DFT results

With ωB97X-D3(BJ), we obtain for gaseous Si(GeH3)(OMe)3 (name: (germyl)trimethoxysilane) a largest angle subtended at Si by two O atoms of 112 degrees.
With ωB97X-D3(BJ), we obtain for gaseous Si(CH2tBu)(OMe)3 (name: trimethoxy(neopentyl)silane) a largest angle subtended at Si by two O atoms of 111 degrees.
With ωB97X-D3(BJ), we obtain for gaseous SiCl(OMe)3⁺ (doublet, cation of: chlorotrimethoxysilane) a largest angle subtended at Si by two O atoms of 116 degrees.
Calculations on gaseous SiI(OMe)3⁻ (doublet, anion of: iodotrimethoxysilane) with ωB97X-D3(BJ) (remark: the ion is at best metastable) yield a largest angle subtended at Si by two O atoms of 105 degrees.